Pd$_4$Sr$_2$Si$_3$ in Cmce was studied in r2SCAN, where its mean Bader charge on strontium atoms equals 1.34 e, its mean Bader charge on palladium atoms equals -0.73 e and its mean Bader charge on silicon atoms equals 0.08 e.